With r²SCAN, we obtain for SrCu4TiO(PO4)4 in P4212 a Pugh ratio (K/G) of 2.08, a longitudinal wave speed cL of 5.78 km/s, a shear sound velocity of 3.13 km/s, a mean sound speed of 3.49 km/s, a Debye temperature θD of 457 K and a κ_min of 1.3 W/(m·K).
With r2SCAN+rVV10, we obtain for BaOs2F12 in P-1, triclinic a magnetic moment of 0.00 μ_B/atom.
With r²SCAN, we obtain for Zr2Co2Ir in Immm an elastic stiffness C44 of 26.5 GPa, an elastic stiffness C55 of 31.6 GPa and an elastic stiffness C66 of 69.2 GPa.
Calculations on CaAg(SeO3)2 in C2/c, monoclinic with r2SCAN shifted to the HSE06 gap yield a n(0) of 2.00, a high-frequency dielectric constant of 4.01, a real refractive index (589 nm) of 2.31, a long-wavelength refractive-index anisotropy of 0.399, a double refraction for 589 nm light of 1.010 and a photon energy hν at the 1 per micron onset of direct absorption of 2.25 eV.
Calculations on Mg2Fe3Ge in P63/mmc with r²SCAN yield a magnetic moment of 0.00 μ_B/atom.
With r²SCAN, we obtain for Y3RuIr2 in P-3m1 a Vzz(Ru) of -0.06 ×10²¹ V/m², an EFG asymmetry parameter η at the Ru site of 0.00, a Ru NQCC (absolute value) of 0.675 MHz and a highest NQR transition frequency for Ru of 0.203 MHz.
Calculations on Bi3ReO8 in I213, cubic with r²SCAN yield a shear modulus G of 22.1 GPa, a modulus of elasticity in tension of 56.4 GPa, a Poisson coefficient of 0.28, a mass per unit volume of 8.05 g/cm^3, an incompressibility K of 41.8 GPa and a universal elastic anisotropy index of 0.03.
Calculations on Pd2AsTe in P-6m2, hexagonal with r²SCAN yield a 5s-projected electron count per Te site in the occupied bands of 1.8, a centre of gravity of the occupied Te 5s states with respect to the Fermi energy of -12.03 eV, a 5p-projected electron count per Te site in the occupied bands of 4.1 and a centre of gravity of the occupied Te 5p states with respect to the Fermi energy of -4.00 eV.
Calculations on Cr2FeIr3 in Cmmm with r²SCAN yield a mean atoms-in-molecules (AIM) basin volume for Cr of 9.3 Å^3, a mean atoms-in-molecules (AIM) basin volume for Fe of 9.9 Å^3 and a mean atoms-in-molecules (AIM) basin volume for Ir of 17.3 Å^3.
Calculations on BaSn3S4 in Pm, monoclinic with r2SCAN+rVV10 yield a sulfur 3p band centre (filled states only, valence band top at zero) of -2.97 eV.
Calculations on NbFePt14 in P4/mmm, tetragonal with r²SCAN yield a magnitude of the Fe spin magnetic moment with spin-orbit coupling of 3.57 Bohr magnetons.
Calculations on Zn2Sn in Cmcm with r²SCAN yield an imaginary part of the interband dielectric function at 3 eV of 10 and an imaginary part of the interband dielectric function at 5 eV of 2.0.
With r²SCAN, we obtain for K2GeTe3O12 in R-3m, rhombohedral a me* (∥ ab) of 0.32 mₑ and an effective mass of electrons along the crystallographic c axis of 0.28 mₑ.
Calculations on LaPdGe2 in Immm, orthorhombic with r²SCAN yield a lanthanum 5d density of states at the Fermi energy per eV per lanthanum atom of 0.45, a lanthanum 4f density of states at the Fermi energy per eV per lanthanum atom of 0.076, a palladium 4d density of states at the Fermi energy per eV per palladium atom of 0.20, a germanium 4s density of states at the Fermi energy per eV per germanium atom of 0.039 and a germanium 4p density of states at the Fermi energy per eV per germanium atom of 0.28.
Calculations on V4SiTe4S4 in F-43m, cubic with r²SCAN yield a magnitude of the V spin magnetic moment with spin-orbit coupling of 1.38 Bohr magnetons.
With r²SCAN, we obtain for Li2Cd2O3 in C2/m, monoclinic a Vzz(Li) of -0.134 ×10²¹ V/m², an EFG asymmetry parameter η at the Li site of 0.12, a Li NQCC (absolute value) of 0.130 MHz, a highest NQR transition frequency for Li of 0.065 MHz, a Vzz(Cd) of 15.9 ×10²¹ V/m² and an EFG asymmetry parameter η at the Cd site of 0.01.
With r²SCAN, we obtain for CaNiAl9 in P63/mmc a Vzz(Ca) of -0.86 ×10²¹ V/m², an EFG asymmetry parameter η at the Ca site of 0.00, a Ca NQCC (absolute value) of 0.848 MHz and a highest NQR transition frequency for Ca of 0.182 MHz.
Calculations on ZrV6Sn6 in P6/mmm, hexagonal with r²SCAN yield a Zr magnetic moment of -0.08 Bohr magnetons.
Calculations on HfFe6Ga6 in Immm, orthorhombic with r²SCAN yield a mean atoms-in-molecules (AIM) basin volume for Hf of 14.6 Å^3, a mean atoms-in-molecules (AIM) basin volume for Fe of 12.3 Å^3 and a mean atoms-in-molecules (AIM) basin volume for Ga of 15.2 Å^3.
Calculations on ScZr2In in I4/mmm with r²SCAN (remark: metallic, and in good metals electrons carry most of the heat) yield a Pugh ratio (K/G) of 1.91, a longitudinal wave speed cL of 4.85 km/s, a shear sound velocity of 2.69 km/s, a mean sound speed of 3.00 km/s, a Debye temperature θD of 316 K and a κ_min of 0.71 W/(m·K).
Calculations on NiAlON in P4/nmm, tetragonal with r²SCAN yield a mean atoms-in-molecules (AIM) basin volume for Ni of 10.5 Å^3, a mean atoms-in-molecules (AIM) basin volume for Al of 3.8 Å^3, a mean atoms-in-molecules (AIM) basin volume for O of 14.6 Å^3 and a mean atoms-in-molecules (AIM) basin volume for N of 11.9 Å^3.
With r2SCAN+rVV10, we obtain for La2SnI8 in C2/m, monoclinic a mean Bader charge on lanthanum atoms of 1.87 e, a mean Bader charge on tin atoms of 0.97 e and a mean Bader charge on iodine atoms of -0.59 e.
With r²SCAN, we obtain for YbRhIn4 in Pmma, orthorhombic a reflectivity for light of wavelength 450 nm of 61 %, a reflectivity for light of wavelength 550 nm of 63 %, a reflectivity for light of wavelength 633 nm of 63 % and a reflectivity for light of wavelength 650 nm of 63 %.
Calculations on LaZrRh in P4/nmm with r²SCAN yield a shortest Zr–Rh bond length of 2.69 Å and a shortest La–Rh bond length of 2.81 Å.
Calculations on KDyMnSe3 in Cmcm, orthorhombic with r2SCAN+rVV10 yield a shortest Mn–Se bond length of 2.47 Å, a shortest Dy–Se bond length of 2.86 Å and a shortest K–Se bond length of 3.31 Å.
Calculations on Rb3Hg4F12 in Im-3, cubic with r²SCAN yield an elastic stiffness C11 of 90.0 GPa, an elastic stiffness C12 of 41.4 GPa and an elastic stiffness C44 of 13.4 GPa.
With r²SCAN, we obtain for La2Pt3Sn in P63/mmc, hexagonal an imaginary part of the interband dielectric function at 3 eV of 16 and an imaginary part of the interband dielectric function at 5 eV of 9.3.
Calculations on ScVIr2Sb2 in Pmn21, orthorhombic with r²SCAN yield a non-SOC r2SCAN band gap of 0.36 eV.
With r2SCAN+U+rVV10, we obtain for MnScCl5 in C2/c, monoclinic an E above hull of 92 meV/atom and a mass per unit volume of 2.49 g/cm^3.
Calculations on BaMg2In2 in P4/nmm with r²SCAN yield an average volume per atom of 29.9 Å³ per atom.
Calculations on Y6Mg23S in Fm-3m with r²SCAN yield a mean Bader charge on yttrium atoms of 1.34 e and a mean Bader charge on sulfur atoms of -1.85 e.
With r2SCAN+U+rVV10, we obtain for RbMgTiBr6 in C2/c, monoclinic a mean Bader charge on rubidium atoms of 0.87 e, a mean Bader charge on magnesium atoms of 1.71 e, a mean Bader charge on titanium atoms of 1.82 e and a mean Bader charge on bromine atoms of -0.73 e.